Computed values

decomposition of surface-bound RuOF4 to surface-bound RuOF3 and F on Ru(0001) with 11.8 coadsorbed Si atoms per nm², 1.02 nm² surface supercell / r²SCAN+rVV10//rev-vdW-DF2 (remark: the same calculation in rev-vdW-DF2 missed its lab check on clean surfaces' barriers; the layer has a lower arrangement that the search missed; the surface itself rearranges; further bonds break past the saddle) / Ea,app (from the gas-phase reactant) -8.17 eV / ΔΔE_TS (covered − clean, each vs. gas phase) -3.08 eV
the reaction MoOCl4* → MoCl4* + O* on Si-terminated Mo3Si(110) precovered with 14.8 H per nm², 1.35 nm² cell / optB88-vdW//rev-vdW-DF2 (remark: the same calculation in rev-vdW-DF2 missed its lab check on clean surfaces' barriers; the layer rearranges into a higher form than its reference, and a lower one may exist; it may split as it lands; the saddle has no imaginary mode on a rigid slab; the saddle is mainly another motion than the bond's breaking) / ETS − EIS, with the adsorbed reactant as initial state 0.66 eV
vacant O site near the interface of orthorhombic-phase Hf0.5Zr0.5O2(100) on amorphous Al2O3, depth 5.8 Å into o-Hf0.5Zr0.5O2 measured from interface 2, 2 Hf + 1 Zr coordination / HISS (remark: one site in one model; the same calculation in HSE06 missed its lab check) / thermodynamic transition level (+2/+1) with respect to the valence band maximum of orthorhombic Hf0.5Zr0.5O2 4.33 eV / thermodynamic transition level (+1/0) with respect to the valence band maximum of orthorhombic Hf0.5Zr0.5O2 4.78 eV
alpha-cristobalite SiO2 (101) surface carrying 4.9 × 10¹⁴ single silanols/cm², band of the C-C stretch of CH bonded to two C and Hf (mixed with the bend of CH bonded to two C and Hf; the higher in wavenumber of 2 such; 4 modes per cell) at the reacting site before the step O-Hf(C5H5)2Cl* + H2O → O-Hf(C5H5)2(OH)* + HCl (earlier: HfCp2Cl2 binds at O-H and loses Cl as HCl), 1.6 nm² supercell / r²SCAN+rVV10 / average length of the bonds undergoing the stretching vibration 1.415 Å / Cartesian interatomic force constant along the bond 29.2 eV/Å²